{"formula": "BiNbO4", "sg": "C2/c", "case": "substitutional tungsten on the niobium site, 1 in 4", "xc": "r2SCAN+D3(BJ)-ATM", "net spin magnetization integrated over the cell [μB]": 1, "largest single-site spin moment (m_max) [μB]": 0.450}
{"formula": "Al8Cu7IrO16", "sg": "C2/m", "case": "close pair", "xc": "Hartree-Fock", "net spin magnetization integrated over the cell [μB]": 2}